DFT results

| Compound | Symmetry | Case | Functional | Total magnetic moment per atom [μB/atom] |
|---|---|---|---|---|
| LiFe6SnGe3 | R3m | -1.6% biaxial strain in the (0001) plane | MS2 | 0.83 |